First-principles data

Within DFT-LDA, AlAg in R-3m, No. 166 (lattice parameters set to AlCu values) is found to have a near-Fermi-level density of states (DOS, window half-width ≈ 0.2 eV) of 0.312 states/eV per atom.